{"formula": "monoclinic tin tungstate", "sg": "P21/c, #14", "xc": "HSE06", "calculated band gap [eV]": 3.17, "experiment": "SnWO4 (β, P213): band gap = 2.7 eV (approximate)"}